First-principles data

crystal; space group; method; ρ × λ (worst axis) [×10⁻¹⁶ Ω m²]
Pt3Ag2; P-3m1; DFT (r2SCAN); 16.6